DFT results

formula	case	method	remark	half the slab's total excess 2D stress along the 6.46 Å lattice vector (tensile positive) [N/m]	half the slab's total excess 2D stress perpendicular to the 6.46 Å lattice vector (tensile positive) [N/m]	magnitude of the excess shear force per unit length per face along the 6.46 Å cell edge [N/m]
(0001)-cut slab of B4 (wurtzite, P63mc) ZnO with 6 cationic layers and vacuum on both sides	2×2 slab, F⁻ on the positive side and H⁺ on the negative side, each at a coverage of 1 per 36 Å²	r²SCAN+rVV10	not checked against measurements; includes the effect of the field from its faces' net charge	-3.83	-3.83	0.00